DFT results

- reaction Ru(dmbd)(CO)3* → Ru(dmbd)(CO)2* + CO* on Ru(0001) precovered with 3.8 NH per nm², 1.59 nm² cell, dmbd: 2,3-dimethylbutadiene: optB88-vdW//rev-vdW-DF2 (remark: the same calculation in rev-vdW-DF2 missed its lab check on clean surfaces' barriers; a ligand is bound by another atom than usual) activation barrier from the adsorbed reactant 0.24 eV
- gaseous W(PF3)4, name: tetrakis(trifluorophosphine)tungsten: r²SCAN-D4//ωB97X-D3(BJ) (remark: not checked against measurements) vertical ionization energy 8.70 eV, adiabatic ionization energy 8.21 eV, vertical electron affinity 2.24 eV, adiabatic electron affinity 2.65 eV, anion vertical detachment energy 2.90 eV
- O diffusion along the Σ19 (331)[1-10] symmetric tilt grain boundary in fcc Cu: r2SCAN (remark: this method missed its lab check) activation energy including any defect formation (along [1-10]) 0.16 eV, activation energy including any defect formation (along [11-6]) 1.21 eV, activation energy in the easiest direction minus the bulk's -0.43 eV, activation energy in the easiest direction minus the bulk's, plus the segregation energy -1.47 eV
- amorphous phase of In-Ga-Zn-O with 5:1:3 cation stoichiometry, O atom (bonded to 1 In and 3 Zn; 3.84 Å from the defect) at an O vacancy holding one H (charge -1; as H on metal; the missing O was bonded to 3 In and 1 Zn; nearest metals In at 2.0 Å, In at 2.0 Å, Zn at 2.3 Å, In at 2.5 Å and In at 3.7 Å): HSE06 on r²SCAN geometries (remark: such values missed their lab check; a learned potential made the glass; it may ionize in a larger cell; metals trap two of the electrons, and in HSE06 such forms are almost never as stable as charge +1) quadrupole coupling C_Q of ¹⁷O -1.74 MHz